First-principles data

r2SCAN+rVV10 gives CsCl-type YbPd an abs(P(EF)) of 1 %.
r²SCAN gives the Sc-Co compound Sc2Co in I4/mcm an abs(P(EF)) of 0.0 %.